We ran r²SCAN on orthorhombic Ge6 Nd2 Rh1 (space group No. 38) and found that its volume is 21.1 Å3/atom.